DFT results

formula & system & method & remark & segregation energy from its most stable form, off the lattice sites beside an empty Co site, in bulk CoSi2 (negative if bound) [eV] \\
\hline
Ti_Co at the Si-terminated CoSi$_{2}$(111)/N-terminated WC-type TaN(0001) coincidence interface & solute on an Co site 0.8 Å from the interface, one per 0.86 nm², 7:12 cell match, 10.9° rotation, TaN strain -2.2% and -2.2% & r²SCAN & not checked against measurements; an idealized interface, with no sites tried inside the TaN; a lower structure may exist; the clean interface may be only metastable & -1.78 \\